As4La2MnPt3 (space group P-4m2) by r2SCAN+rVV10 (remark: not the ground state) => density of states within about 0.4 eV of the Fermi level 0.340 states/eV per atom, spin polarisation near the Fermi level -11.85 %, largest spin moment on one atom 4.054 μB
As2Pd8Sn (space group P-1), Au dopant on a Pd site (13-fold site), 1 in every 24 substituted by vdW-DF2 => density of states within about 0.4 eV of the Fermi level 0.382 states/eV per atom
LaPt4Zn (space group F-43m) by TM => density of states within about 0.4 eV of the Fermi level 0.405 states/eV per atom
Au5In6Sb4 (space group P1), neutral In-on-Au antisite (site 4 of 5), 30-atom cell by HSE06 => density of states within about 0.4 eV of the Fermi level 0.315 states/eV per atom